stannite Cu2HgGeS4 in I-42m, p-type carriers by HSE06 + spin-orbit coupling => absolute Seebeck coefficient S(T = 600 K) at doping level N = 1e+18 cm⁻³ 659 μV/K, absolute Seebeck coefficient S(T = 600 K) at doping level N = 1e+19 cm⁻³ 462 μV/K, absolute Seebeck coefficient S(T = 600 K) at doping level N = 1e+20 cm⁻³ 275 μV/K, absolute Seebeck coefficient S(T = 600 K) at doping level N = 1e+21 cm⁻³ 117 μV/K
Mn3Co8Si5 in Pm-3m by r2SCAN => mean on-site force constant Φii of Mn 231 N/m, mean on-site force constant Φii of Co 204 N/m, mean on-site force constant Φii of Si 173 N/m